Simulation summary

Compound  Space group  Theory  Remark  Result
face-centered cubic Pt (111)/orthorhombic CaH2 (100)  -  r2SCAN+rVV10  this method failed a lab check: work of separation  work of separation 2.54 J/m²
cubic AlAs (110)/anti-K2NiF4-type Ca4Bi2O (001)  -  r2SCAN+rVV10  -  work of separation 0.425 J/m²; shortest distance across 2.89 Å; interface dipole 0.816 eV
monolayer ZrS3 on HfSiS  -  r2SCAN+rVV10  -  unrelaxed work of separation 0.370 J/m²; spacing 2.96 Å; work function of the contact 4.73 eV; change of vacuum level on adding the sheet 0.0658 eV
ScOBr/HfS2 bilayer  -  r2SCAN+rVV10  -  binding energy 10.9 meV/Å²; spacing 3.44 Å; interface dipole -0.0585 eV
B1 NdSb (100)/face-centered cubic Al (100)  -  r2SCAN+rVV10  -  work of separation 1.11 J/m²; shortest distance across 2.81 Å; contact potential -0.381 eV
hexagonal C (0001)/rhombohedral RbLaO2 (0001)  -  r2SCAN+rVV10  this method failed a lab check: work of separation  work of separation 0.298 J/m²
Fm-3m Ag(110) on I41/amd CaCrO4(100)  -  r2SCAN+rVV10  -  shortest distance across 2.27 Å; interface dipole -1.02 eV
orthorhombic SnS (100)/orthorhombic InI (001) interface  -  r2SCAN+rVV10 with HSE06 band edges  -  valence offset (film less substrate) -0.0683 eV; conduction offset (film less substrate) -0.256 eV
3C-Ag (111)/cubic AlP (111)A  -  r2SCAN+rVV10  this method failed a lab check: work of separation  work of separation 1.23 J/m²
cubic RbBr (110)/tetragonal CuGaTe2 (110)  -  r2SCAN+rVV10  -  work of separation 0.254 J/m²; shortest distance across 2.55 Å; interface dipole -1.88 eV
ZnBe2S3  Fdd2  G0W0 with spin-orbit coupling  -  calculated band gap 4.7 eV
wurtzite-stannite Cu2CdSiS4 (010)/rhombohedral Sb2Te2Se (0001) interface  -  r2SCAN+rVV10 with HSE06 band edges  -  valence offset (film less substrate) -1.20 eV; conduction offset (film less substrate) 0.955 eV
cubic ScAuSn (110)/cubic AlP (110) interface  -  r2SCAN+rVV10 with HSE06 band edges  -  valence offset (film less substrate) 1.47 eV; conduction offset (film less substrate) -0.642 eV
cubic Si (100)/monoclinic Li3TaO4 (001)  -  r2SCAN+rVV10  -  work of separation 0.972 J/m²; shortest distance across 1.68 Å; interface dipole 1.38 eV
sillenite-type Bi12SiO20 (100)/tetragonal CaMoO4 (001) interface  -  r2SCAN+rVV10 with HSE06 band edges  -  valence offset (film less substrate) 1.02 eV; conduction offset (film less substrate) -0.430 eV
monoclinic Ag2SiS3 (001)/cubic Ge (100)  -  r2SCAN+rVV10  -  work of separation 0.817 J/m²; shortest distance across 2.46 Å; interface dipole -0.149 eV